Calculated properties

1. 4H-SiC (P6$_{3}$mc), C vacancy, 4H polytype, quasi-cubic (k) C site, charge +2, no free-carrier scattering, averaged over directions: r²SCAN + T-matrix and Boltzmann transport (remark: this method missed its lab check on dopants that give free carriers; the defect's scattering is probably a little low; rough, as it's largely extrapolated to long waves; a lower structure may have been missed; this charge state may not be the stable one) phonon thermal conductivity at room temperature and a defect density of 1 × 10²¹ cm⁻³ 78.0 W/(m·K)